Calculated properties

UppASD on a fit to orders in r2SCAN+U gives NiPtF6 (space group R-3) (couplings: orders, transition: Curie, tesla: 5) a maximum magnetic entropy change for a field change of 5 T of 12.7 J/(kg K) and a maximum volumetric magnetic entropy change for a field change of 5 T of 81.1 mJ/(cm³ K).
classical Monte Carlo in a field (on HSE06's hand-scaled couplings and r2SCAN's moments) predicts that cubic ZnCr₂Se₄ (space group Fd3̄m) (couplings: orders-hse06, transition: Curie, tesla: 5, scale: 1.44) (remark: with the couplings times 1.44) has a maximum magnetic entropy change for a field change of 5 T of 3.8 J/(kg K) and a maximum volumetric magnetic entropy change for a field change of 5 T of 21.2 mJ/(cm³ K).